Simulation summary

Q: What does DFT (LDA) give for orthorhombic Cr<sub>4</sub>Cu<sub>2</sub>CN [Pmm2] (remark: doubtful: it includes the strain energy of another functional's geometry)?
A: The mixing energy relative to Cr<sub>2</sub>CuN and Cr<sub>2</sub>CuC in the Pmmn structure is 6.201 meV per atom.